First-principles data

cubic perovskite SnPbO3 (space group Pm-3m) was studied in DFT-PBE, where its compression modulus equals 133 GPa.

Zn3CaS4 (space group Amm2) was studied in DFT-PBE, where its low-frequency dielectric constant equals 9.0.

PbSnAg5O6 (space group P312) (-2.25% axial strain in the [11-20] direction) was studied in DFT-PBE, where its volume equals 15.2 Å³/atom.

Within DFT-PBEsol, ordered Sn0.5Ge0.5Se0.5S1.5 (space group P1) (-0.5% axial strain in the [001] direction) is found to have a unit cell dimension a of 5.696 Å, a unit-cell parameter b of 5.799 Å, a cell length c of 6.198 Å, a crystallographic density Dx of 3.866 g/cm^3, an average nearest-neighbor distance of 2.286 Å and a shortest Sn–neighbor distance in the first coordination shell of 2.421 Å.